* K3CuO2 (No. 136): r²SCAN+U computed smallest direct band-gap energy Eg,dir 2.37 eV
* Tb6BeI12 (R-3): HSE06 (remark: 4f levels left out) computed smallest direct band-gap energy Eg,dir 0.95 eV
* Cu2MoO4 (C2/c): r2SCAN computed smallest direct band-gap energy Eg,dir 0.62 eV, computed electronic band gap Eg with SOC included 0.61 eV
* CuC2H6SeCl (No. 14): HSE06+D3 computed smallest direct band-gap energy Eg,dir 4.24 eV, computed electronic band gap Eg with SOC included 4.21 eV, volumetric mass density 2.69 g/cc, formation energy with respect to competing phases 63 meV atom⁻¹
* NaSmCoTaO6 (No. 31): HSE06 (remark: 4f levels left out) computed smallest direct band-gap energy Eg,dir 3.31 eV
* Li3ScTi4Co2Ni3Ge5 (P1): HSE06 computed smallest direct band-gap energy Eg,dir 1.36 eV
* Cu3ZnO4 (No. 218): r²SCAN+U computed smallest direct band-gap energy Eg,dir 1.48 eV
* Te3Se3 (No. 8): HSE06 computed smallest direct band-gap energy Eg,dir 1.26 eV, computed electronic band gap Eg with SOC included 0.52 eV [measured: Se0.5Te0.5 (alloy, P3121): optical gap = 0.75 eV (approximate, nominal composition, optical absorption)]
* Pb2Y3SbTe8 (C2/m): HSE06 computed smallest direct band-gap energy Eg,dir 2.00 eV, computed electronic band gap Eg with SOC included 1.33 eV
* ordered Mg0.5Cd0.5Cl2 (No. 166): HSE06+D3 computed smallest direct band-gap energy Eg,dir 5.55 eV, volumetric mass density 3.36 g/cc, formation energy with respect to competing phases 12 meV atom⁻¹
* Li2NiIn2O5 (No. 15): HSE06 computed smallest direct band-gap energy Eg,dir 3.19 eV
* IrBO3 (No. 182): HSE06 computed smallest direct band-gap energy Eg,dir 3.25 eV, computed electronic band gap Eg with SOC included 2.97 eV, volumetric mass density 9.02 g/cc, formation energy with respect to competing phases 122 meV atom⁻¹
* MgAl2SiP4 (I-42m): HSE06 computed smallest direct band-gap energy Eg,dir 2.17 eV
* ordered SnTe0.5Se0.5 (No. 11): HSE06 computed smallest direct band-gap energy Eg,dir 1.12 eV
* LiNbN2 (I-42d): r2SCAN computed smallest direct band-gap energy Eg,dir 2.57 eV
* InS (Immm): HSE06 computed smallest direct band-gap energy Eg,dir 2.25 eV, computed electronic band gap Eg with SOC included 2.14 eV [measured: InS (orthorhombic, Pnnm): band gap = 1.9 eV; InS (β, orthorhombic): smallest direct gap = 2.58 eV]